First-principles data

With PBE, we obtain for Ti$_{4}$C$_{3}$ (titanium carbide) (#166) a volume of 12.7 Å^3/atom.